Calculated properties

Calculations on Rh15IrPt20 (Cm) with r²SCAN+SOC yield a density of electronic states g(E) within roughly 0.4 eV on either side of the Fermi level of 1.454 states/eV per atom.

With r²SCAN, we obtain for a neutral missing Ba atom (VBa) in BaMg2AgGa (I4mm) (25-atom cell) a density of electronic states g(E) within roughly 0.4 eV on either side of the Fermi level of 0.582 states/eV per atom.

With r²SCAN+D4, we obtain for MgLaZnIn2 (I-4m2) a density of electronic states g(E) within roughly 0.4 eV on either side of the Fermi level of 0.318 states/eV per atom.

With r²SCAN, we obtain for a neutral missing Ta atom (VTa) (site 2 of 3) in Ta5NbC6 (P-3m1) (48-atom cell) a density of electronic states g(E) within roughly 0.4 eV on either side of the Fermi level of 0.288 states/eV per atom.

With HSE, we obtain for a Ni dopant on an Al site (NiAl) (10-fold site) in Zr2Al3 (Fdd2) (1 in 18) a density of electronic states g(E) within roughly 0.4 eV on either side of the Fermi level of 0.478 states/eV per atom.

With optB88-vdW, we obtain for Sb substituting for Ge (site 1 of 3) in La2Pt3HfGe4 (C222) (1 in 12) a density of electronic states g(E) within roughly 0.4 eV on either side of the Fermi level of 0.388 states/eV per atom.

Calculations on EuAuZn2Ge (Fmm2) with rev-vdW-DF2+U yield a density of electronic states g(E) within roughly 0.4 eV on either side of the Fermi level of 0.344 states/eV per atom, a spin polarisation in the vicinity of the Fermi level of 5.97 % and a maximum site-projected spin moment of 6.721 μ_B.

With r²SCAN+rVV10, we obtain for NiSiGe (P4/mmm) a density of electronic states g(E) within roughly 0.4 eV on either side of the Fermi level of 0.292 states/eV per atom.